First-principles data

crystal	symmetry	theory	result
Ga1 Na1 Se2	I4/mcm	DD-r²SCANH with spin-orbit coupling	lowest direct band-to-band transition energy minus band gap in DD-r2SCANH 0.18 eV
In1 N1 O4 Sr1	P-1	r2SCAN	ΔHf -1.66 eV atom⁻¹